| Compound | Method | Remark | log₁₀(k_−1/s⁻¹), reverse step, per site with θ = 1 for each reacting adsorbate, T = 300 °C |
|---|---|---|---|
| dissociation of adsorbed Mo(CH₃C(CH₂)(CH₃)N)((CH₃)₃CN) into Mo((CH₃)₃CN)* and CH₃C(CH₂)(CH₃)N* on Mo(110) | harmonic transition-state theory on optB88-vdW//rev-vdW-DF2 | the same calculation in rev-vdW-DF2 missed its lab check on barriers; a bond is so stretched that an adsorbate may be little more than its pieces; a ligand is bound by another atom than usual; the saddle has no imaginary mode on a rigid slab; the barrier may be too low, as DFT didn't follow the whole path | 5.8 |